Computed values

Q: What does r²SCAN give for an O atom (bonded to 3 In and 1 Ga; 3.84 Å from the defect) at interstitial H (charge -1; as H on metal; nearest metals Ga at 1.7 Å, In at 1.9 Å, Zn at 2.2 Å, Ga at 3.0 Å and In at 3.4 Å) in amorphous In-Ga-Zn oxide (In:Ga:Zn = 3:1:2) (remark: such values missed their lab check; a learned potential made the glass; the structure isn't a minimum in HSE06; usually not the lowest form at this charge)?
A: The ¹⁷O C_Q is -2.32 MHz and the η (EFG) is 0.70.

Q: What does LAK on r²SCAN geometries give for an O atom (bonded to 1 In, 1 Ga and 2 Zn; 3.75 Å from the defect) at interstitial H (charge +1; as a hydroxyl; nearest metals Ga at 2.4 Å, Zn at 2.5 Å, Zn at 2.8 Å, Zn at 2.9 Å and Zn at 2.9 Å) in amorphous In-Ga-Zn oxide (In:Ga:Zn = 1:3:2) (remark: such values missed their lab check; a learned potential made the glass)?
A: The ¹⁷O C_Q is 2.73 MHz.

Q: What does LAK on r²SCAN geometries give for an O atom (bonded to 3 In and 1 Zn; 2.67 Å from the defect) at interstitial H (charge -1; as a hydroxyl; nearest metals Ga at 2.4 Å, Zn at 2.8 Å, In at 2.9 Å, Ga at 3.0 Å and Ga at 3.2 Å) in low-density amorphous InGaZnO4 (5.24 g/cm³) (remark: such values missed their lab check; a learned potential made the glass; it may ionize in a larger cell; metals trap two of the electrons, and in HSE06 such forms are almost never as stable as charge +1; includes a lasting rearrangement of the glass)?
A: The ¹⁷O C_Q is 2.83 MHz.

Task: estimate the r²SCAN result for an O atom (bonded to 2 Ga and 1 Zn at 1.84 to 1.92 Å) in a-InGaZnO (In:Ga:Zn = 2:3:1) (pristine, quenched model 2) (remark: such values missed their lab check; a learned potential made the glass).
Answer: ¹⁷O C_Q 5.08 MHz and η (EFG) 0.84

Q: What does LAK on r²SCAN geometries give for an O atom (bonded to 3 Ga at 1.87 to 1.98 Å) (the lower in coupling of 2 such) in amorphous In-Ga oxide (In:Ga = 1:5) (defect-free, quenched sample 1) (remark: such values missed their lab check; a learned potential made the glass)?
A: The ¹⁷O C_Q is 6.03 MHz.

Q: What does HSE06 on r²SCAN geometries give for an O atom (bonded to 1 Ga and 2 Zn at 1.88 to 1.95 Å) in a-InGaZnO (In:Ga:Zn = 1:2:1) (pristine, quenched model 4) (remark: such values missed their lab check; a learned potential made the glass)?
A: The ¹⁷O C_Q is 5.12 MHz.

Q: What does r²SCAN give for an O atom (bonded to 4 In; 2.54 Å from the defect) at interstitial H (charge -1; as H on metal; nearest metals In at 2.0 Å, In at 2.0 Å, In at 2.7 Å, In at 3.1 Å and In at 3.2 Å) in indium zinc oxide (amorphous, 5 In per 1 Zn) (remark: such values missed their lab check; a learned potential made the glass; usually not the lowest form at this charge; includes a lasting rearrangement of the glass; the sign means little, as η is near 1)?
A: The ¹⁷O C_Q is 2.31 MHz and the η (EFG) is 0.90.

Q: What does HSE06 on r²SCAN geometries give for an O atom (bonded to 2 In and 2 Zn; 3.18 Å from the defect) at interstitial H (charge -1; as a hydroxyl; nearest metals Zn at 2.4 Å, Zn at 2.4 Å, Zn at 2.6 Å, Zn at 2.7 Å and In at 2.7 Å) in amorphous In-Ga-Zn oxide (In:Ga:Zn = 1:3:6) (remark: such values missed their lab check; a learned potential made the glass; it may ionize in a larger cell; metals trap two of the electrons, and in HSE06 such forms are almost never as stable as charge +1)?
A: The ¹⁷O C_Q is 1.15 MHz.

Q: What does LAK on r²SCAN geometries give for an O atom (bonded to 3 In and 1 Ga; 3.45 Å from the defect) at an O vacancy (charge 0; the missing O was bonded to 1 In, 1 Ga and 2 Zn; nearest metals Zn at 1.5 Å, Ga at 1.7 Å, In at 1.9 Å, Zn at 2.6 Å and Zn at 3.6 Å) in a-InGaZnO (In:Ga:Zn = 2:1:2) (remark: such values missed their lab check; a learned potential made the glass)?
A: The ¹⁷O C_Q is 1.98 MHz.

Q: What does r²SCAN give for an O atom (of a hydroxyl; neighbours Ga at 1.95 Å (which has 4 O), Zn at 1.96 Å (4 O), In at 2.43 Å (5 O); H at 1.082 Å; 1.08 Å from the defect) at interstitial H (charge -1; as a hydroxyl; nearest metals Zn at 2.4 Å, Ga at 2.5 Å, In at 2.6 Å, In at 2.7 Å and In at 2.8 Å) in a-InGaZnO (In:Ga:Zn = 5:1:3) (remark: such values missed their lab check; a learned potential made the glass; metals trap two of the electrons, and in HSE06 such forms are almost never as stable as charge +1; the sign means little, as η is near 1)?
A: The ¹⁷O C_Q is 1.80 MHz and the η (EFG) is 0.66.

Q: What does r²SCAN give for an O atom (bonded to 1 In, 1 Ga and 1 Zn; to 2 In and 1 Zn without the defect; 3.74 Å from the defect) at an O vacancy holding two H (charge +2; as one H on metal and a hydroxyl; the missing O was bonded to 1 In and 3 Zn; nearest metals In at 2.0 Å, Zn at 2.1 Å, Zn at 2.3 Å, Zn at 2.8 Å and Zn at 3.1 Å) in amorphous In-Ga-Zn oxide (In:Ga:Zn = 3:1:1) (remark: such values missed their lab check; a learned potential made the glass)?
A: The ¹⁷O C_Q is -4.25 MHz and the η (EFG) is 0.61.

Task: estimate the r²SCAN result for an O atom (bonded to 3 In and 1 Zn; 3.75 Å from the defect) at interstitial H (charge -1; as H on metal; nearest metals In at 1.7 Å, In at 2.1 Å, Zn at 2.9 Å, Ga at 3.0 Å and In at 3.1 Å) in a-InGaZnO (In:Ga:Zn = 4:2:3) (remark: such values missed their lab check; a learned potential made the glass; usually not the lowest form at this charge).
Answer: ¹⁷O C_Q -3.33 MHz and η (EFG) 0.86